DFT results

We ran r2SCAN+U+rVV10 on FeBi₂F₈ (C2/m) and found that its mean Bader effective charge QB of Bi is 2.29 e, its mean Bader effective charge QB of Fe is 1.64 e and its mean Bader effective charge QB of F is -0.78 e.